Simulation summary

compound & system & functional & remark & I-Hf bond distance [angstrom] & d(I–Hf_surf) [angstrom] & vertical position with respect to the top non-H surface atom prior to adsorption [angstrom] \\
\hline
amorphous HfO$_2$ surface with OH at an areal density of 6.7 nm⁻² & I atom (bonded to Hf, and to Hf of the surface) of intact adsorbed HfI4, coverage 0.84 × 10¹⁴ cm⁻² & r2SCAN+rVV10 & one small patch, and a learned potential made the glass & 2.90 & 3.34 & -0.3 \\